Computed values

Q: What does DD-r²SCAN give for a lanthanum atom occupying a hafnium lattice site in ordered Hf₀.₅Zr₀.₅O₂ [Pc] (total spin moment of 2 μB in the +1 charge state and 1 μB in the 0 charge state) (remark: the same atoms are lower as another defect; such values missed their lab check)?
A: The vertical emission energy for radiative electron capture at charge state +1 is 3.92 eV.

Task: estimate the HISS result for an antimony atom occupying an yttrium lattice site in cubic Y₂O₃ (6-coordinate Y site, mean Y–O bond length 2.28 Å, spin-only moments 0 μB (charge +2) and 1 μB (charge +1)) (remark: one charge is never the lowest (negative U); such values missed their lab check).
Answer: vertical emission energy for radiative electron capture at charge state +2 0.62 eV and E_opt (vertical), electron photoionization to the conduction band from charge +1 3.98 eV

Task: estimate the DFT-r2SCAN result for Ca on Hf's site next to interstitial H in monoclinic HfO2 [P21/c] (net spin 1 μB at charge 0 and 0 μB at charge -1) (remark: one charge is never the lowest (negative U); such energies were too low in their lab check).
Answer: vertical emission energy for radiative electron capture at charge state 0 3.48 eV

Task: estimate the DFT-r2SCAN result for a vacancy of S in 2H-WS2 [P63/mmc] (net spin 0 μB at charge 0 and 1 μB at charge -1) (remark: such energies were too low in their lab check).
Answer: vertical emission energy for radiative electron capture at charge state 0 0.11 eV, E_opt (vertical), electron photoionization to the conduction band from charge -1 0.29 eV, vertical luminescence energy for valence-band hole capture, initial defect charge -1 0.79 eV and Franck-Condon photoionization energy for hole release from charge 0 0.98 eV

Task: estimate the HISS result for a substitutional zinc dopant complexed with cobalt in an interstitial position in Si (total spin moment of 0 μB in the +1 charge state and 1 μB in the 0 charge state) (remark: may be a broken-symmetry spin state; the spin is unsure; such values missed their lab check).
Answer: vertical emission energy for radiative electron capture at charge state +1 1.08 eV, E_opt (vertical), electron photoionization to the conduction band from charge 0 1.37 eV, vertical luminescence energy for valence-band hole capture, initial defect charge 0 0.05 eV and Franck-Condon photoionization energy for hole release from charge +1 0.35 eV

Task: estimate the DD-r²SCAN result for a ruthenium atom occupying an indium lattice site in bixbyite In₂O₃ [Ia3̄] (6-coordinate In site, mean In–O bond length 2.18 Å, spin-only moments 3 μB (charge +2) and 2 μB (charge +1)) (remark: the host also self-traps holes; such values missed their lab check).
Answer: vertical luminescence energy for valence-band hole capture, initial defect charge +1 1.03 eV and Franck-Condon photoionization energy for hole release from charge +2 2.55 eV

Q: What does DFT-HSE06 give for a boron interstitial in c-BN (total spin moment of 1 μB in the 0 charge state and 0 μB in the -1 charge state) (remark: such energies were too low in their lab check)?
A: The vertical emission energy for radiative electron capture at charge state 0 is 0.82 eV, the E_opt (vertical), electron photoionization to the conduction band from charge -1 is 1.83 eV, the vertical luminescence energy for valence-band hole capture, initial defect charge -1 is 3.96 eV and the Franck-Condon photoionization energy for hole release from charge 0 is 4.97 eV.

Q: What does DFT-HSE06 give for a sodium atom occupying an aluminum lattice site in alpha-Al₂O₃ (total spin moment of 3 μB in the +1 charge state and 2 μB in the 0 charge state) (remark: the spin is unsure; such energies were too low in their lab check)?
A: The vertical emission energy for radiative electron capture at charge state +1 is 6.04 eV and the Franck-Condon photoionization energy for hole release from charge +1 is 2.07 eV.